DFT results

Task: estimate the GGA-PBE result for In3SbP2 (space group I-4m2, #119).
Answer: Γ-point frequency of the computational cell's topmost phonon branch 286.0 cm⁻¹

Q: What does r2SCAN meta-GGA give for zinc-blende BP (space group F-43m)?
A: The Γ-point frequency of the computational cell's topmost phonon branch is 818.6 cm⁻¹.